We ran r²SCAN on Nb₂Ni₃Co (R3̄m) (at 2.5 GPa) and found that its density of states within about 0.2 eV of the Fermi level is 1.467 states/eV per atom.

When ordered Si₀.₅Ge₀.₂₅Sn₀.₂₅ (R3m) is calculated with r²SCAN, the lattice constant a is 4.074 Å, the lattice constant c is 20.14 Å, the density is 4.260 g/cm³, the mean distance to the nearest neighbour is 2.450 Å, the shortest distance from Ge to its first shell of neighbours is 2.391 Å and the longest distance from Ge to its first shell of neighbours is 2.562 Å.

When AlSb₃S₂Se₄ (Cm) is calculated with LMBJ, the electron effective mass is 0.65 m_e.

We ran PBEsol on CsKLi₂Te₂ (P4mm) and found that its hole mass (harmonic mean over directions) is 0.716 m_e, its shear modulus (Hill average) is 9.35 GPa, its Young's modulus (Hill average) is 23.61 GPa, its elastic constant C11 is 36.85 GPa and its elastic constant C12 is 7.52 GPa.

When antiperovskite Sc₃SnC is calculated with PBEsol, the highest zone-centre vibration of the computed cell is 533.0 cm⁻¹, the Poisson's ratio (Hill average) is 0.184, the longitudinal speed of sound in a polycrystal is 6.795 km/s, the transverse speed of sound in a polycrystal is 4.228 km/s and the elastic Debye temperature is 529.0 K.

We ran PBEsol on Ag₂POF₅ (Imm2) (at the lattice parameters of Ag₂AsOF₅) (remark: without LO-TO splitting) and found that its highest zone-center phonon is 882 cm-1.

When Ca₃AlGa₂Si₂NbO₁₄ (C2) (uniaxial [100] strain of -0.5%) is calculated with r2SCAN+D3(BJ)-ATM, the mean electronic relative permittivity is 3.291 and the long-wavelength refractive index (mean over directions) is 1.814.

We ran vdW-DF3-opt1 on InGa₂AlAs₄ (R3m) and found that its theoretical band gap is 0.00 eV.

We ran r²SCAN on CuIn (P63/mmc) (+1.5% uniaxial strain along [1-100]) and found that its theoretical band gap is 0.00 eV.

When Mn₈B₃C (P422) is calculated with PBEsol, the elastic constant C33 is 496.8 GPa, the elastic constant C44 is 209.2 GPa, the Poisson's ratio (Hill average) is 0.294, the longitudinal speed of sound in a polycrystal is 8.541 km/s, the transverse speed of sound in a polycrystal is 4.616 km/s and the elastic Debye temperature is 754.4 K.

When Sb₂OSeS (P1) is calculated with LDA, the lowest optical phonon at the zone centre (negative if imaginary) is 29.15 cm⁻¹.

When Cd₂Zn₃Se₄Te (Imm2) is calculated with r²SCAN, the formation energy is -0.74 eV/atom.